formula & space group & theory & K$_0$ [GPa] \\
\hline
BaLa3SbTe3 & R3m & r2SCAN+rVV10 & 51 \\